| Crystal | Space group | Functional | Result |
|---|---|---|---|
| Ba₃LaTc₂O₉ | P6₃/mmc | DFT-r2SCAN | plasma frequency 0.63 eV; rms Fermi velocity 0.71 ×10⁵ m/s; resistivity times mean free path 101 ×10⁻¹⁶ Ω m²; lowest plasma frequency 0.05 eV; highest plasma frequency 0.77 eV; resistivity times mean free path along best axis 67.3 ×10⁻¹⁶ Ω m² |
| Sr₃Au₂Al₉ | Immm | DFT-r2SCAN | plasma frequency 3.98 eV; rms Fermi velocity 6.03 ×10⁵ m/s; resistivity times mean free path 19.7 ×10⁻¹⁶ Ω m²; lowest plasma frequency 3.38 eV; highest plasma frequency 4.29 eV; resistivity times mean free path along best axis 17.0 ×10⁻¹⁶ Ω m² |
| La₂Al₃Ge | P6̄m2 | DFT-r2SCAN | plasma frequency 3.73 eV; rms Fermi velocity 5.65 ×10⁵ m/s; resistivity times mean free path 20.8 ×10⁻¹⁶ Ω m²; lowest plasma frequency 3.20 eV; highest plasma frequency 3.97 eV; resistivity times mean free path along best axis 18.7 ×10⁻¹⁶ Ω m² |
| CaLaRhGe2 | C2/m | DFT-r2SCAN | plasma frequency 2.25 eV; rms Fermi velocity 2.86 ×10⁵ m/s; resistivity times mean free path 31.3 ×10⁻¹⁶ Ω m²; lowest plasma frequency 1.13 eV; highest plasma frequency 3.23 eV; resistivity times mean free path along best axis 16.8 ×10⁻¹⁶ Ω m² |
| Sr₃BiS₄ | I4/mmm | r2SCAN+rVV10 | plasma frequency 4.12 eV; rms Fermi velocity 12.1 ×10⁵ m/s; resistivity times mean free path 35.0 ×10⁻¹⁶ Ω m²; lowest plasma frequency 0.17 eV; highest plasma frequency 5.05 eV; resistivity times mean free path along best axis 23.3 ×10⁻¹⁶ Ω m² |
| Fe₂CoSnC | Cmmm | DFT-r2SCAN | plasma frequency 2.44 eV; rms Fermi velocity 2.53 ×10⁵ m/s; resistivity times mean free path 21.5 ×10⁻¹⁶ Ω m²; lowest plasma frequency 2.05 eV; highest plasma frequency 2.86 eV; resistivity times mean free path along best axis 16.2 ×10⁻¹⁶ Ω m² |
| Hf₂Ag | I4/mmm | DFT-r2SCAN | plasma frequency 3.68 eV; rms Fermi velocity 5.35 ×10⁵ m/s; resistivity times mean free path 20.9 ×10⁻¹⁶ Ω m²; lowest plasma frequency 3.46 eV; highest plasma frequency 3.78 eV; resistivity times mean free path along best axis 19.3 ×10⁻¹⁶ Ω m² |
| LaCuGaGe2 | I-4m2 | DFT-r2SCAN | plasma frequency 5.05 eV; rms Fermi velocity 6.61 ×10⁵ m/s; resistivity times mean free path 14.1 ×10⁻¹⁶ Ω m²; lowest plasma frequency 4.14 eV; highest plasma frequency 6.50 eV; resistivity times mean free path along best axis 9.61 ×10⁻¹⁶ Ω m² |
| La₂AgC | Cmcm | DFT-r2SCAN | plasma frequency 3.09 eV; rms Fermi velocity 3.99 ×10⁵ m/s; resistivity times mean free path 21.5 ×10⁻¹⁶ Ω m²; lowest plasma frequency 1.84 eV; highest plasma frequency 3.77 eV; resistivity times mean free path along best axis 14.9 ×10⁻¹⁶ Ω m² |
| La2Au3Al4Sb | P-4m2 | DFT-r2SCAN | plasma frequency 4.06 eV; rms Fermi velocity 6.28 ×10⁵ m/s; resistivity times mean free path 19.7 ×10⁻¹⁶ Ω m²; lowest plasma frequency 2.98 eV; highest plasma frequency 4.50 eV; resistivity times mean free path along best axis 16.4 ×10⁻¹⁶ Ω m² |
| Sr₂MgPd₄In₃ | P4̄m2 | DFT-r2SCAN | plasma frequency 4.72 eV; rms Fermi velocity 6.58 ×10⁵ m/s; resistivity times mean free path 15.2 ×10⁻¹⁶ Ω m²; lowest plasma frequency 3.95 eV; highest plasma frequency 5.07 eV; resistivity times mean free path along best axis 12.9 ×10⁻¹⁶ Ω m² |
| Ta₆RuRh₅ | Immm | DFT-r2SCAN | plasma frequency 5.88 eV; rms Fermi velocity 5.26 ×10⁵ m/s; resistivity times mean free path 8.17 ×10⁻¹⁶ Ω m²; lowest plasma frequency 4.99 eV; highest plasma frequency 6.52 eV; resistivity times mean free path along best axis 6.86 ×10⁻¹⁶ Ω m² |
| CaMnCoP2 | I-4m2 | DFT-r2SCAN | plasma frequency 2.91 eV; rms Fermi velocity 4.02 ×10⁵ m/s; resistivity times mean free path 25.8 ×10⁻¹⁶ Ω m²; lowest plasma frequency 2.83 eV; highest plasma frequency 2.95 eV; resistivity times mean free path along best axis 25.3 ×10⁻¹⁶ Ω m² |
| Cs₅Np₂F₁₂ | P1̄ | r2SCAN+U | plasma frequency 0.23 eV; rms Fermi velocity 0.30 ×10⁵ m/s; resistivity times mean free path 298 ×10⁻¹⁶ Ω m²; lowest plasma frequency 0.02 eV; highest plasma frequency 0.40 eV; resistivity times mean free path along best axis 101 ×10⁻¹⁶ Ω m² |
| CsRhIrSb₂ | I4̄m2 | r2SCAN+rVV10 | plasma frequency 3.11 eV; rms Fermi velocity 6.05 ×10⁵ m/s; resistivity times mean free path 31.2 ×10⁻¹⁶ Ω m²; lowest plasma frequency 1.70 eV; highest plasma frequency 3.61 eV; resistivity times mean free path along best axis 23.0 ×10⁻¹⁶ Ω m² |
| CoV₂F₉ | C2 | r2SCAN+U | plasma frequency 0.49 eV; rms Fermi velocity 1.00 ×10⁵ m/s; resistivity times mean free path 215 ×10⁻¹⁶ Ω m²; lowest plasma frequency 0.00 eV; highest plasma frequency 0.81 eV; resistivity times mean free path along best axis 81.9 ×10⁻¹⁶ Ω m² |
| LaSc₃Ga₄ | Pmma | DFT-r2SCAN | plasma frequency 3.09 eV; rms Fermi velocity 3.55 ×10⁵ m/s; resistivity times mean free path 22.0 ×10⁻¹⁶ Ω m²; lowest plasma frequency 2.95 eV; highest plasma frequency 3.20 eV; resistivity times mean free path along best axis 20.1 ×10⁻¹⁶ Ω m² |
| Mg₃Cu₄Zn₂ | C2/m | DFT-r2SCAN | plasma frequency 6.73 eV; rms Fermi velocity 8.27 ×10⁵ m/s; resistivity times mean free path 9.82 ×10⁻¹⁶ Ω m²; lowest plasma frequency 6.31 eV; highest plasma frequency 7.34 eV; resistivity times mean free path along best axis 8.46 ×10⁻¹⁶ Ω m² |
| ScZr3Al8 | R3m | DFT-r2SCAN | plasma frequency 2.01 eV; rms Fermi velocity 2.40 ×10⁵ m/s; resistivity times mean free path 33.0 ×10⁻¹⁶ Ω m²; lowest plasma frequency 1.97 eV; highest plasma frequency 2.09 eV; resistivity times mean free path along best axis 32.0 ×10⁻¹⁶ Ω m² |
| Sr₂CaMg₃ | P4/mmm | DFT-r2SCAN | plasma frequency 4.81 eV; rms Fermi velocity 5.99 ×10⁵ m/s; resistivity times mean free path 13.9 ×10⁻¹⁶ Ω m²; lowest plasma frequency 4.71 eV; highest plasma frequency 4.85 eV; resistivity times mean free path along best axis 13.7 ×10⁻¹⁶ Ω m² |
| Y₂Au₃Zn | Fmmm | DFT-r2SCAN | plasma frequency 4.62 eV; rms Fermi velocity 5.11 ×10⁵ m/s; resistivity times mean free path 13.3 ×10⁻¹⁶ Ω m²; lowest plasma frequency 4.05 eV; highest plasma frequency 5.05 eV; resistivity times mean free path along best axis 12.1 ×10⁻¹⁶ Ω m² |
| TiNi₂Zn | Fm3̄m | DFT-r2SCAN | plasma frequency 4.67 eV; rms Fermi velocity 3.94 ×10⁵ m/s; resistivity times mean free path 9.08 ×10⁻¹⁶ Ω m² |
| BaAu2Zn2In | P-3m1 | DFT-r2SCAN | plasma frequency 5.43 eV; rms Fermi velocity 7.87 ×10⁵ m/s; resistivity times mean free path 15.3 ×10⁻¹⁶ Ω m²; lowest plasma frequency 1.46 eV; highest plasma frequency 6.57 eV; resistivity times mean free path along best axis 10.7 ×10⁻¹⁶ Ω m² |
| Ba3Au2Al9 | Immm | DFT-r2SCAN | plasma frequency 2.96 eV; rms Fermi velocity 5.40 ×10⁵ m/s; resistivity times mean free path 32.7 ×10⁻¹⁶ Ω m²; lowest plasma frequency 2.60 eV; highest plasma frequency 3.25 eV; resistivity times mean free path along best axis 26.9 ×10⁻¹⁶ Ω m² |
| Sc₄CoRh₂Zn | R3̄m | DFT-r2SCAN | plasma frequency 2.77 eV; rms Fermi velocity 3.67 ×10⁵ m/s; resistivity times mean free path 25.0 ×10⁻¹⁶ Ω m²; lowest plasma frequency 2.41 eV; highest plasma frequency 2.94 eV; resistivity times mean free path along best axis 22.3 ×10⁻¹⁶ Ω m² |
| ordered Hf₁.₅Zr₀.₅Si | Fmm2 | DFT-r2SCAN | plasma frequency 3.48 eV; rms Fermi velocity 4.59 ×10⁵ m/s; resistivity times mean free path 20.4 ×10⁻¹⁶ Ω m²; lowest plasma frequency 2.74 eV; highest plasma frequency 4.60 eV; resistivity times mean free path along best axis 12.1 ×10⁻¹⁶ Ω m² |
| CaUSbO₂ | I4mm | DFT-r2SCAN | plasma frequency 2.49 eV; rms Fermi velocity 3.99 ×10⁵ m/s; resistivity times mean free path 35.4 ×10⁻¹⁶ Ω m²; lowest plasma frequency 0.22 eV; highest plasma frequency 3.05 eV; resistivity times mean free path along best axis 23.7 ×10⁻¹⁶ Ω m² |
| Ti₄MoCu | P4/mmm | DFT-r2SCAN | plasma frequency 4.29 eV; rms Fermi velocity 2.95 ×10⁵ m/s; resistivity times mean free path 8.34 ×10⁻¹⁶ Ω m²; lowest plasma frequency 2.94 eV; highest plasma frequency 4.82 eV; resistivity times mean free path along best axis 6.60 ×10⁻¹⁶ Ω m² |
| UNi₄In | F4̄3m | DFT-r2SCAN | plasma frequency 2.05 eV; rms Fermi velocity 1.56 ×10⁵ m/s; resistivity times mean free path 20.6 ×10⁻¹⁶ Ω m² |
| Hf₂GaGe | P2₁/m | DFT-r2SCAN | plasma frequency 4.02 eV; rms Fermi velocity 5.76 ×10⁵ m/s; resistivity times mean free path 17.9 ×10⁻¹⁶ Ω m²; lowest plasma frequency 3.03 eV; highest plasma frequency 5.27 eV; resistivity times mean free path along best axis 10.3 ×10⁻¹⁶ Ω m² |
| LiY₂Si₂ | P4/mbm | DFT-r2SCAN | plasma frequency 2.57 eV; rms Fermi velocity 3.11 ×10⁵ m/s; resistivity times mean free path 26.3 ×10⁻¹⁶ Ω m²; lowest plasma frequency 2.48 eV; highest plasma frequency 2.74 eV; resistivity times mean free path along best axis 20.5 ×10⁻¹⁶ Ω m² |
| Cu₅Ga | R32 | DFT-r2SCAN | plasma frequency 7.78 eV; rms Fermi velocity 10.1 ×10⁵ m/s; resistivity times mean free path 8.65 ×10⁻¹⁶ Ω m²; lowest plasma frequency 7.46 eV; highest plasma frequency 8.40 eV; resistivity times mean free path along best axis 7.63 ×10⁻¹⁶ Ω m² |